{"compound": "reduced-density amorphous InGaZnO₄ (ρ = 5.53 g cm⁻³)", "system": "In atom (bonded to 6 O; 3.15 Å from the defect) at interstitial H (charge +1; as a hydroxyl; nearest metals Zn at 2.4 Å, Zn at 2.5 Å, Zn at 2.7 Å, In at 3.1 Å and Ga at 3.4 Å)", "method": "DFT (r2SCAN)", "remark": "such values missed their lab check, which had only other elements; a learned potential made the glass; includes a lasting rearrangement of the glass", "QCC C_Q for In-115 [MHz]": 152, "η (EFG)": 0.65}